Calculated properties

At the r2SCAN with spin–orbit coupling level, CsCrSnCl6 (P312) shows a magnetocrystalline anisotropy constant of -0.0078 MJ/m³ and a magnetic anisotropy ΔE of -0.015 meV per magnetic atom.